Simulation summary

An Al atom (bonded to 2 C and Cl, and to F of the surface) of intact adsorbed AlMe2Cl on AlN(0001), with three F for every four top Al atoms (coverage 1.00 per nm²) was studied in r²SCAN ΔSCF on r²SCAN+rVV10 geometries (remark: its lab check passed, but had no case like this; the slab has an unscreened polarization field; at best metastable, as a reacted form is lower; a bond of the surface opens), where its core-hole screening contribution to the Al 2p3/2 BE shift relative to the substrate signal equals 0.61 eV.